compound	symmetry	system	method	remark	result
orthorhombic Ti2PtAl3	Cmmm	-	EAM (force field)	doubtful: it relaxed to a cell whose proportions differ from the given one's by over 8%	lowest optical phonon frequency at Γ (imaginary shown as negative) 81.64 1/cm
BaMg6In2	P4/mmm	-	GGA-PBEsol	-	density of states N(E) averaged over approximately E_F ± 0.2 eV 0.439 states/eV per atom
cubic ZrIrZnIn	F-43m	-1% [110] uniaxial strain	HSE	-	energy relative to the unstrained structure 0.247 meV atom⁻¹; longitudinal stress in uniaxial tension (+) or compression (−) -0.458 GPa
monoclinic ZrNbTi2Si4	Pm	-	GGA-PBEsol	-	bulk elastic modulus 164 GPa